{"compound": "InZr₃N₂", "space_group": "No. 194", "method": "r²SCAN", "net spin moment [μB per atom]": 0.00}